Calculations on rhombohedral Li8PtO6 (lithium platinum oxide) (R-3) (300 K) with DFT (r2SCAN) yield a lattice thermal conductivity κ_L in the a direction of 4.9 W/mK, a κ_L along b of 4.9 W/mK and a κ_L,c of 5.8 W/mK.
With DFT (r2SCAN), we obtain for cubic Y2(CO3)3 (I213) a static dielectric constant κ of 7.
Calculations on triclinic BaY2Si2O7F2 (P-1) (300 K) with DFT (r2SCAN) yield a cubic anharmonic force as a percentage of the harmonic force at classical thermal displacements of 14, a percentage share of four-phonon interactions in the scattering of heat-conducting phonons of 7 and a coherences' conductivity κ_C as a percentage of total lattice thermal conductivity of 13.
Calculations on conduction-band electrons in cubic Ba2ZrSnO6 (barium zirconium tin oxide) (Fm-3m) with r2SCAN + SOC yield a maximum S²σ/τ at 300 K of 8.3 ×10¹⁰ W/(m K² s), a maximum S²σ/τ at 600 K of 27 ×10¹⁰ W/(m K² s) and a maximum S²σ/τ at 900 K of 53 ×10¹⁰ W/(m K² s).
With r2SCAN+U, we obtain for Ca2CoZrO6 (P21/c) a mean on-site interatomic force constant (IFC) for Ca of 114 N/m, a mean on-site interatomic force constant (IFC) for Co of 487 N/m, a mean on-site interatomic force constant (IFC) for Zr of 345 N/m and a mean on-site interatomic force constant (IFC) for O of 187 N/m.
Calculations on monoclinic NiGa2CrO6 (nickel gallium chromium oxide) (C2/c) with r2SCAN+U yield a phonon free energy at 50 K of 72 meV atom⁻¹, a phonon free energy at 100 K of 71 meV atom⁻¹, a phonon free energy at 200 K of 64 meV atom⁻¹, a phonon free energy at 298 K of 50 meV atom⁻¹, a phonon free energy at 600 K of -27 meV atom⁻¹ and a phonon free energy at 1000 K of -184 meV atom⁻¹.
Calculations on tetragonal intermetallic YZn12 (I4/mmm) with DFT (r2SCAN) yield an rms thermal displacement of Y atoms parallel to c at 298 K of 0.080 angstrom, an rms thermal displacement of Y atoms normal to the c axis at 298 K of 0.072 angstrom, an rms thermal displacement of Zn atoms parallel to c at 298 K of 0.116 angstrom and an rms thermal displacement of Zn atoms normal to the c axis at 298 K of 0.096 angstrom.
Calculations on cubic Ba2YbIrO6 (barium ytterbium iridium oxide) (Fm-3m) (600 K) with DFT (r2SCAN) yield a κ_lat of 3.2 W/mK, a κ_L (isotopically pure) of 3.2 W/mK, a κ_ph with boundary scattering for 100 nm grains of 2.7 W/mK, a phonon thermal diffusivity D_ph of 1.1 mm²/s, a C_V per unit volume of 2.75 MJ/(m³ K) and a heat-capacity-weighted anharmonic linewidth-to-frequency ratio in percent of 3.5.
Calculations on Li2TaO3 (Immm) with DFT (r2SCAN) yield a DOS at the Fermi level (SOC included) of 0.19 per eV per atom and a SOC-corrected cohesive energy of 5.77 eV atom⁻¹.
Calculations on triclinic Mo2Si4O7(PO4)4 (P-1) with r2SCAN+U and HSE06 yield a highest LO frequency of the IR-active modes of 1289 cm-1.
With r2SCAN + SOC, we obtain for conduction-band electrons in M'-LuTaO4 (P2/c) a maximum S²σ/τ at 300 K of 12 ×10¹⁰ W/(m K² s), a maximum S²σ/τ at 600 K of 23 ×10¹⁰ W/(m K² s) and a maximum S²σ/τ at 900 K of 27 ×10¹⁰ W/(m K² s).
Calculations on electrons in Mg3Hg2Se5 (I-4m2) with r2SCAN + SOC yield a maximum S²σ/τ at 300 K of 1.5 ×10¹⁰ W/(m K² s), a maximum S²σ/τ at 600 K of 4.0 ×10¹⁰ W/(m K² s) and a maximum S²σ/τ at 900 K of 6.6 ×10¹⁰ W/(m K² s).